Simulation summary

monoclinic ordered Hf₀.₂₅Ti₀.₇₅O₂ in Cm, monoclinic, +2% biaxial strain in the (100) plane, other dimensions held by GFN1-xTB (tight binding) → calculated band-gap energy 1.76 eV
orthorhombic Co₂Ni₆Pd₃Pt in Pmm2, orthorhombic by DFT-PBE → magnetic moment 0.76 μ_B/atom
hexagonal MoN₆W₅ in P6̄m2, hexagonal, +0.5% biaxial strain in the (0001) plane by DFT-PBE → volume 10.4 A^3/atom
rhombohedral Fe₂O₆RuTi in R3, rhombohedral by MS2 (remark: doubtful: it includes the strain energy of another functional's geometry) → heat of formation -1.73 eV/atom
Sc3Y2N5 in R-3m by DFT-PBEsol → min. optical phonon freq. at Γ (imag. as negative) 102.3 cm-1
InGaN2 in P3m1, -1.5% uniaxial strain along [1-100] by GFN1-xTB (tight binding) (remark: without LO-TO splitting) → highest-frequency Γ mode without LO–TO splitting 468 cm-1
tetragonal CuH₂Li in P4/mmm, tetragonal by LAK → volume 8.4 A^3/atom
trigonal CGe₆Si₅ in P3m1, trigonal, at 10 GPa by DFT-PBEsol → a 3.669 angstrom, length of lattice vector c 18.49 angstrom, mass density 4.533 g/cm3, mean NN distance 2.230 angstrom, minimum distance from Si to its nearest neighbors 2.160 angstrom, maximum first-shell bond length around silicon 2.333 angstrom